First-principles data

rVV10 predicts that Co3 Ti4 W1 (P4/mmm, #123) has an E_form of -0.3 eV/atom. PBEsol gives Cs1 Lu1 O2 (P63/mmc, #194) (lattice fixed to that of RbLuO2) a frequency of the lowest Γ-point optical mode (negative values denote imaginary frequencies) of 43.85 cm-1, an average ε_∞ of 4.518, an orientationally averaged refractive index in the long-wavelength limit of 2.126 and a signed birefringence (n_ε − n_ω) of -0.060. TASK gives Al1 La1 N4 Sc2 (Pmmm, #47) (lattice fixed to that of YSc2AlN4) an electronic density of states near the Fermi level (within about 0.2 eV) of 0.049 states/eV per atom. PBEsol gives Ag1 In5 Se8 (P-42m, #111) (remark: without LO-TO splitting) a highest-frequency Γ mode without LO–TO splitting of 228 cm-1. r2SCAN+rVV10 predicts that Nb3Sn2S5Se5 (P3m1) has an electronic density of states near the Fermi level (within about 0.4 eV) of 0.383 states/eV per atom. HSE12s gives Li4 S4 Zr1 (I-42m, #121) a computed band gap of 3.9 eV. HSE06 predicts that wolframite-type NiMoO4 ((010) biaxial strain, ε = -2%) (remark: not the ground state) has an a-axis lattice constant of 4.512 Å, a b of 5.803 Å, a length of lattice vector c of 4.752 Å, a theoretical density of 5.837 g/cm3, an average nearest-neighbour interatomic distance of 1.835 Å and a minimum distance from Ni to its nearest neighbors of 1.997 Å. HSE06 predicts that Co1 N1 Ti2 (Cmcm, #63) has an electronic density of states near the Fermi level (within about 0.4 eV) of 0.488 states/eV per atom and an ω_max(Γ) of the simulation cell of 595.6 cm-1. PBEsol predicts that Sb2 Se1 Sn2 Te4 (Cm, #8) has a formation energy referenced to the Cm phases of Sn2Sb2Se5 and Sn2Sb2Te5 of 13.00 meV/atom. r2SCAN gives LaCo2Al2B (P4/mmm) a frequency of the lowest Γ-point optical mode (negative values denote imaginary frequencies) of 115.4 cm-1. HSE06 predicts that Ba1 Ga1 Ge1 Sr1 (Amm2, #38) (remark: without LO-TO splitting) has a highest-frequency Γ mode without LO–TO splitting of 178 cm-1. r2SCAN gives Rh1 Sr2 Zn1 (Amm2, #38) an E_form of -0.3 eV/atom. r2SCAN gives Mo1 W2 (Cmmm, #65) a resistivity ρ at 300 K of 6 micro-ohm cm. LDA predicts that Ag3 Rb1 Te2 (P-3m1, #164) ((0001) biaxial strain, ε = +1.6%) (remark: doubtful: it relaxed to a cell whose proportions differ from the given one's by over 8%) has a computed band gap of 1.2 eV. GFN1-xTB (tight binding) predicts that Al1 Ga3 P4 (P3m1, #156) (shear strain of +3.6% between the [0001] and [1-100] directions) has an energy relative to the unstrained structure of 2.770 meV/atom and a shearing stress (τ) of 1.124 GPa. HISS predicts that stannite Ag2ZnSiS4 has a computed band gap of 2.9 eV. Measurements on Ag2ZnSiS4 (Pc) find an optical gap of 3.28 eV.